DFT results

- amorphous In-Ga-Zn-O (In:Ga:Zn = 10:1:1), In atom (bonded to 5 O; 3.57 Å from the defect) at interstitial H (charge +1; as a hydroxyl; nearest metals In at 2.5 Å, In at 2.6 Å, In at 2.6 Å, In at 2.8 Å and In at 3.1 Å): LAK on r2SCAN geometries (remark: such values missed their lab check, which had only other elements; a learned potential made the glass; includes a lasting rearrangement of the glass) ¹¹⁵In C_Q 173 MHz
- amorphous In-Ga-Zn oxide (In:Ga:Zn = 3:2:1), In atom (bonded to 5 O at 2.10 to 2.25 Å), defect-free, quenched sample 7: r2SCAN with semicore states (remark: such values missed their lab check, which had only other elements; a learned potential made the glass) ¹¹⁵In C_Q 267 MHz
- amorphous indium-gallium oxide (3:1 In:Ga), In atom (bonded to 5 O; to 4 O without the defect; 3.32 Å from the defect) at interstitial H (charge -1; as a hydroxyl; nearest metals Ga at 2.3 Å, In at 2.6 Å, In at 2.8 Å, Ga at 3.0 Å and In at 3.3 Å): HSE06 on r2SCAN geometries (remark: such values missed their lab check, which had only other elements; a learned potential made the glass; the structure isn't a minimum in HSE06; it may ionize in a larger cell; metals trap two of the electrons, and in HSE06 such forms are almost never as stable as charge +1; includes a lasting rearrangement of the glass) ¹¹⁵In C_Q -139 MHz
- amorphous indium-zinc oxide (5:1 In:Zn), In atom (neighbours O at 2.15, 2.16, 2.18, 2.23 and 2.45 Å; H at 1.82 Å; nearest metal Zn at 3.06 Å; 1.82 Å from the defect) at an O vacancy holding one H (charge -1; as H on metal; the missing O was bonded to 3 In; nearest metals In at 1.7 Å, In at 1.9 Å, In at 2.3 Å, Zn at 3.0 Å and In at 3.8 Å): DFT-r2SCAN (remark: such values missed their lab check, which had only other elements; a learned potential made the glass; it may ionize in a larger cell; metals trap two of the electrons, and in HSE06 such forms are almost never as stable as charge +1) ¹¹⁵In C_Q 172 MHz, EFG asymmetry parameter η 0.59